Calculated properties

| Crystal | Case | Method | Remark | Areal density of contacts between nitrogen in the film and aluminum in the electrode [per nm²] | Closest N(film)···Al(electrode) contact [Å] | Average length of interfacial contacts between N atoms of the film and Al atoms of the electrode [Å] | Areal density of contacts between oxygen in the film and aluminum in the electrode [per nm²] | Closest O(film)···Al(electrode) contact [Å] | Average length of interfacial contacts between O atoms of the film and Al atoms of the electrode [Å] |
|---|---|---|---|---|---|---|---|---|---|
| a shorted capacitor of polar (Pca21) Hf0.5Zr0.5O2 (001) between RuAl(110) electrodes | 8 cation planes thick, ordered alloy, CsCl-type RuAl strained to fit the film, abrupt single-domain model, polarization counted from cubic fluorite, with 1/2 O removed and 1/2 N added for each outermost cation at its top interface, polarized toward the top interface, at the interface that the polarization points toward | r²SCAN+rVV10 | not checked against measurements | 3.8 | 1.93 | 1.93 | 1.3 | 1.95 | 1.95 |